In5GaSb6 (space group C2), (100) surface, 20.5 Å film
functional: DFT (r2SCAN)
surface energy: 0.45 J m-2

Sc2Rh5B2Si (space group P4/mbm), C substituting for B, 1 in 8
functional: N12
remark: doubtful: it includes the strain energy of another functional's geometry
substitutional energy: 2.31 eV

Na<sub>2</sub>LiPSe<sub>4</sub>(100) surface (space group I-4), thickness t = 14.2 Å
functional: DFT (r2SCAN)
ionization potential: 5.81 eV

MgIrP (space group P2<sub>1</sub>/c), Pt incorporated on the Ir sublattice, dopant: Pt, 12.5%
functional: hybrid DFT (HSE06)
mean density of states in a window of roughly ±0.4 eV centred on E<sub>F</sub>: 0.160 states/eV per atom

RhNiAuIn (space group F-43m), neutral Au-on-Ni antisite, 32-atom cell
functional: DFT (r2SCAN)
mean density of states in a window of roughly ±0.4 eV centred on E<sub>F</sub>: 0.510 states/eV per atom

LaEu<sub>2</sub>Al<sub>6</sub>Ge<sub>6</sub> (space group P-31m)
functional: DFT-PBEsol
formation energy from the elements: -0.49 eV per atom

Sc<sub>3</sub>Pd<sub>2</sub> (space group R-3), W incorporated on the Sc sublattice (10-fold site), site fraction 1/18
functional: hybrid DFT (HSE06)
substitutional energy: 2.94 eV

YSc<sub>2</sub>Pd<sub>4</sub>In(10-10) surface (space group R-3m), thickness t = 6.7 Å
functional: hybrid DFT (HSE06)
electron work function: 3.36 eV